trigonal VSnS2Se2 in P-3m1 by LDA (VWN) => density of states within about 0.2 eV of the Fermi level 0.337 states/eV per atom, spin polarisation near the Fermi level 66.78 %, largest spin moment on one atom 1.096 μB
orthorhombic TaMo7 in Cmmm by PBEsol => bulk modulus 272 GPa
WVS3Se in P3m1 by LDA (VWN) => net magnetic moment 0.06 μB/atom
Sr2CP2ClBr in Cm by r2SCAN => formation energy -1.32 eV/atom
Fe3MoAl2 in P3m1 by HSE06 => density of states within about 0.4 eV of the Fermi level 0.383 states/eV per atom, spin polarisation near the Fermi level 30.01 %, shear modulus (Hill average) 49.82 GPa, Young's modulus (Hill average) 133.7 GPa, highest zone-centre vibration of the computed cell 394.0 cm⁻¹, largest spin moment on one atom 3.013 μB
tetragonal Hf4GaP in I422 by PBEsol => formation energy -0.80 eV/atom
half-Heusler TiPtGe in F-43m, +1.5% axial strain in the [110] direction by WC => volume 17.5 Å³/atom
tetragonal LaAuZn2Ge in I4mm by r2SCAN => phonon-limited resistivity at 300 K 25.3 μΩ cm
O1-NiO2 in P-3m1, -1.6% uniaxial strain along [1-100] by HSE06+D3 => lattice constant a 2.731 Å, density 5.005 g/cm³, mean distance to the nearest neighbour 1.836 Å, shortest distance from Ni to its first shell of neighbours 1.836 Å, longest distance from Ni to its first shell of neighbours 1.845 Å, mean transverse strain 0.482 %
orthorhombic CsCuClI in Cmcm by MACE-MPA-0 (machine-learned potential) => elastic Debye temperature 128.4 K
BaEuRu2Ir2Ge4 in C222 by PBEsol => net magnetic moment 0.68 μB/atom
trigonal BaRu2O6 in P-31m by PBEsol+DMFT => largest lasting moment of a d shell in the paramagnet 0.726 μB, largest instantaneous moment of a d shell 1.826 μB, mass enhancement of the quasiparticles 1.814